DFT (r2SCAN) gives the (001) surface of LaSc4O6 in Cmcm a work function of 3.15 eV.

r²SCAN+rVV10 predicts that half-Heusler ScPtSb(110) has a work function of 3.96 eV.

DFT (r2SCAN) gives NiPt<sub>2</sub>Si<sub>3</sub>(011) in No. 62 (no spin) a work function of 4.90 eV.

DFT (r2SCAN) gives a (101)-oriented surface of nickel digermanide (NiGe<sub>2</sub>) in No. 64 (no spin) a work function of 4.73 eV.

DFT (r2SCAN) predicts that Mn<sub>2</sub>CrAl(210) in No. 225 has a work function of 4.08 eV.

r²SCAN+rVV10 predicts that KSc<sub>2</sub>AsS<sub>2</sub>(0001) in No. 194 has a work function of 1.58 eV.

DFT (PBEsol) predicts that the (10-12) surface of TaNi2Be in P63/mmc (no spin) has a work function of 4.48 eV.

DFT (r2SCAN) predicts that B2 PdBe(100) in No. 221 has a work function of 4.40 eV.

r²SCAN+rVV10 predicts that Ta<sub>3</sub>S<sub>2</sub>(010) in No. 39 has a work function of 4.94 eV.

DFT (r2SCAN) gives LaRhSi<sub>3</sub>(110) in No. 107 a work function of 3.97 eV.

DFT (r2SCAN) gives ordered Hf<sub>0.5</sub>Ti<sub>0.5</sub>Pd(100) in No. 139 a work function of 3.94 eV.

r²SCAN+rVV10 gives the (001) surface of Ba4MnCu4Ga in P2/m a work function of 2.65 eV.

DFT (PBEsol) predicts that Ti<sub>4</sub>N<sub>5</sub>(100) in No. 87 has a work function of 4.43 eV.

DFT (r2SCAN) predicts that ScAg<sub>3</sub>Hg<sub>4</sub>(211) in No. 229 has a work function of 4.08 eV.

DFT (r2SCAN) gives MnSn(211) in No. 62 a work function of 4.24 eV.

DFT (r2SCAN) predicts that a (001)-oriented surface of cobalt diantimonide (CoSb<sub>2</sub>) in No. 14 has a work function of 4.55 eV.

DFT (r2SCAN) predicts that the (30-31) surface of OsIr3 in P63/mmc has a work function of 5.43 eV.

DFT (r2SCAN) gives Mg<sub>2</sub>NiRhAs<sub>2</sub>(120) in No. 31 (no spin) a work function of 4.25 eV.

DFT (r2SCAN) gives Ni<sub>2</sub>In<sub>2</sub>Ga(01-11) in No. 164 (no spin) a work function of 4.28 eV.

DFT (r2SCAN) predicts that the (0001) surface of Ni5Al4Sb2 in P-3m1 (no spin) has a work function of 4.47 eV.

DFT (r2SCAN) predicts that a (010)-oriented surface of rhodium aluminide (RhAl) in No. 62 has a work function of 4.20 eV.

DFT (r2SCAN) predicts that Pt<sub>2</sub>Zn(012) in No. 62 has a work function of 5.05 eV.

DFT (r2SCAN) predicts that Pt<sub>3</sub>In<sub>3</sub>Sn<sub>4</sub>(321) in No. 229 has a work function of 4.36 eV.

r²SCAN+rVV10 predicts that the (100) surface of KIrTe3 in P21/m has a work function of 4.44 eV.